Computed values

Compound  Theory  Result
bimetallic Pd/Pt(111) surface subjected to +0.5% strain at a temperature of 240 °C  RPBE  lowest exchange energy with the second layer -0.04 eV; CO adsorption energy -1.54 eV
Pd₃Zn/Pd(111) system under conditions of 60 °C and 100 Pa  RPBE  lowest exchange energy with the second layer -0.14 eV; barrier of O + H 1.08 eV; barrier of OH + H 0.85 eV
Ir/Ru(0001) with an interlayer of Re (80 °C, 100 Pa)  Ours   (PBE)  lowest exchange energy with the second layer 0.91 eV; barrier of O + H 0.85 eV; log10 of the cleaning time in seconds 1.88
Rh(111) at −2% strain, 320 °C, 10000 Pa  RPBE  lowest exchange energy with the second layer 0.00 eV; barrier of O + H 1.17 eV; barrier of OH + H 0.78 eV
Pt/Ru(0001) under −1.5% strain at 300 °C and 3000 Pa  Ours   (PBE)  lowest exchange energy with the second layer 0.48 eV; barrier of O + H 0.65 eV; barrier of OH + H 0.25 eV; log10 of the cleaning time in seconds -5.81
+2% strained Pt₃In/Ir/Re(0001) surface at 250 °C  VASP (RPBE)  lowest exchange energy with the second layer 1.09 eV; CO adsorption energy -0.963 eV; C-O stretch of atop CO 2059 cm⁻¹
Rh₃Cu/Ru(0001) system under conditions of 160 °C and 10 Pa  RPBE  lowest exchange energy with the second layer 0.63 eV; barrier of O + H 1.38 eV; barrier of OH + H 0.97 eV
Cu₃Pd-covered copper (111) strained by +2% and held at 400 °C under 100 Pa  RPBE  lowest exchange energy with the second layer 0.14 eV; barrier of O + H 0.85 eV
Pt/Ni/Ru(0001), 200 °C  RPBE  lowest exchange energy with the second layer 0.44 eV
Pt₃Cu/Pd(111) system under conditions of 250 °C and 10000 Pa  Ours   (PBE)  lowest exchange energy with the second layer -0.41 eV; barrier of OH + H 0.61 eV; log10 of the cleaning time in seconds -0.61
Pt/Rh(111) under +1% strain at 250 °C and 100 Pa  Ours   (PBE)  lowest exchange energy with the second layer 0.29 eV; barrier of O + H 0.80 eV; barrier of OH + H 0.21 eV; log10 of the cleaning time in seconds -3.91
−1.5% strained Pt/Ir/Ru(0001) surface at a temperature of 25 °C and a pressure of 10 Pa  VASP (RPBE)  lowest exchange energy with the second layer 0.56 eV; barrier of O + H 0.98 eV; barrier of OH + H 0.48 eV; log10 of the cleaning time in seconds 4.80
Os/Ru(0001) under +2% strain at 275 °C and 10000 Pa  Ours   (PBE)  lowest exchange energy with the second layer -0.28 eV; barrier of O + H 1.61 eV; barrier of OH + H 0.89 eV; log10 of the cleaning time in seconds 2.06
Os₃Ag-covered osmium (0001) strained by −1% and held at 300 °C under 1000 Pa  Ours   (PBE)  lowest exchange energy with the second layer 2.06 eV; barrier of O + H 1.85 eV; barrier of OH + H 1.10 eV; log10 of the cleaning time in seconds 2.54
Pt₃Pd/Ir(111) system under conditions of 30 °C and 2000 Pa  RPBE  lowest exchange energy with the second layer 0.65 eV; barrier of O + H 0.89 eV; barrier of OH + H 0.34 eV
Os₃Ir/Ru(0001) system under conditions of 300 °C and 100 Pa  Ours   (PBE)  lowest exchange energy with the second layer -0.25 eV; barrier of O + H 1.66 eV; barrier of OH + H 0.72 eV; log10 of the cleaning time in seconds 1.92